Calculated properties

Q: What does detailed balance with unit sticking on r2SCAN+rVV10//rev-vdW-DF2 give for Mo(111) with adsorbed BH2N(CH3)2 (remark: the same calculation in rev-vdW-DF2 missed its lab check on binding energies)?
A: The log10 of the rate constant for desorption in s⁻¹ at 200 °C is -6.1, the log10 of the rate constant for desorption in s⁻¹ at 300 °C is -1.9 and the log10 of the rate constant for desorption in s⁻¹ at 400 °C is 0.9.

Task: estimate the detailed balance with unit sticking on rev-vdW-DF2 result for Si-terminated hexagonal MoSi2(10-11) with adsorbed MoOI4 (remark: this method missed its lab check on binding energies).
Answer: log10 of the rate constant for desorption in s⁻¹ at 200 °C -22.8, log10 of the rate constant for desorption in s⁻¹ at 300 °C -15.6 and log10 of the rate constant for desorption in s⁻¹ at 400 °C -10.5

Q: What does detailed balance with unit sticking on rev-vdW-DF2 give for Ru(10-15) with adsorbed CH3C(CH2)OH (remark: this method missed its lab check on binding energies)?
A: The log10 of the rate constant for desorption in s⁻¹ at 200 °C is -2.5, the log10 of the rate constant for desorption in s⁻¹ at 300 °C is 0.9 and the log10 of the rate constant for desorption in s⁻¹ at 400 °C is 3.4.